Simulation summary

transition-state theory on optB88-vdW//r²SCAN+rVV10 predicts that Si(NCO)4 adsorbed on a-SiO2 slab with 4.1 surface OH per nm² (1.45 nm² supercell) (remark: not checked against measurements; one patch of a glass that a learned potential made; the reference surface relaxed to a lower form; the slab has a lower form) has a Arrhenius activation energy of molecular desorption (250 °C) of 1.21 eV, a log10 of the rate constant of molecular desorption in s⁻¹ (150 °C) of 5.5, a log10 of the rate constant of molecular desorption in s⁻¹ (250 °C) of 8.2, a log10 of the rate constant of molecular desorption in s⁻¹ (350 °C) of 10.1 and a log10 of the rate constant of molecular desorption in s⁻¹ (450 °C) of 11.4.